polar Pca2₁ phase of HfO$_2$ with 6.25 cat.% Ce, (001) film at +1% biaxial strain, one quasi-random Hf30Ce2O64 cell, uniform polarization reversal with the polar and spacer layers swapping roles
functional: r2SCAN
remark: not checked against measurements
energy of the reversed state relative to the start, with the dopants left in place: 0.0 meV per formula unit
spontaneous polarization (half the charge switched along c): 45.8 μC/cm²

ZrO$_2$ (polar orthorhombic, No. 29) doped with Mg and Ta on 6.25% and 12.5% of the cation sites respectively, stress-free, one quasi-random Zr26Ta4Mg2O64 cell, uniform polarization reversal with the polar and spacer layers swapping roles
functional: r2SCAN
remark: not checked against measurements
energy of the reversed state relative to the start, with the dopants left in place: 0.1 meV per formula unit
spontaneous polarization (half the charge switched along c): 49.6 μC/cm²

polar Pca2₁ phase of Hf$_{0.75}$Zr$_{0.25}$O$_2$ with 6.25 cat.% Ge, stress-free, one quasi-random Hf23Zr7Ge2O64 cell, uniform polarization reversal with the polar and spacer layers swapping roles
functional: PBEsol
remark: not checked against measurements
energy of the reversed state relative to the start, with the dopants left in place: -1.7 meV per formula unit
spontaneous polarization (half the charge switched along c): 45.7 μC/cm²

polar Pca2₁ phase of HfO$_2$ with 6.25 cat.% La and compensating vacancies on 1.56% of O sites, (111) film at 0% biaxial strain, one quasi-random Hf30La2O63 cell, uniform polarization reversal with the polar and spacer layers swapping roles
functional: PBEsol
remark: not checked against measurements
energy of the reversed state relative to the start, with the dopants left in place: 27.6 meV per formula unit
spontaneous polarization (half the charge switched along c): 47.4 μC/cm²